DFT-r2SCAN predicts that monoclinic Mn2FeSe4 (C2/m) has a Bader partial charge averaged over Mn sites of 1.16 e, a Bader partial charge averaged over Fe sites of 1.07 e and a Bader partial charge averaged over Se sites of -0.85 e.
DFT-r2SCAN predicts that tetragonal Ba2PtGa7 (P-4m2) has a Bader partial charge averaged over Ba sites of 1.23 e, a Bader partial charge averaged over Pt sites of -1.14 e and a Bader partial charge averaged over Ga sites of -0.19 e.
r2SCAN+U gives orthorhombic Ba4FeTi2O10 (Cmce) a Bader partial charge averaged over Ba sites of 1.60 e, a Bader partial charge averaged over Fe sites of 1.75 e, a Bader partial charge averaged over Ti sites of 2.31 e and a Bader partial charge averaged over O sites of -1.28 e.
r2SCAN+U gives MgNiGe2O6 (C2/c) a Bader partial charge averaged over Mg sites of 1.77 e, a Bader partial charge averaged over Ni sites of 1.38 e, a Bader partial charge averaged over Ge sites of 2.45 e and a Bader partial charge averaged over O sites of -1.34 e.
DFT-r2SCAN gives monoclinic CsSb2F7 (C2/c) a Bader partial charge averaged over Cs sites of 0.95 e, a Bader partial charge averaged over Sb sites of 2.21 e and a Bader partial charge averaged over F sites of -0.77 e.
DFT-r2SCAN gives hexagonal Ca2In (P63/mmc) a Bader partial charge averaged over Ca sites of 1.25 e and a Bader partial charge averaged over In sites of -2.50 e.
DFT-r2SCAN predicts that ScMn4P2 (P42/mnm) has a Bader partial charge averaged over Sc sites of 1.59 e, a Bader partial charge averaged over Mn sites of 0.33 e and a Bader partial charge averaged over P sites of -1.46 e.
DFT-r2SCAN gives monoclinic Sc2Pd2GaAl3 (Cm) a Bader partial charge averaged over Sc sites of 1.56 e, a Bader partial charge averaged over Pd sites of -2.77 e, a Bader partial charge averaged over Ga sites of -0.57 e and a Bader partial charge averaged over Al sites of 1.00 e.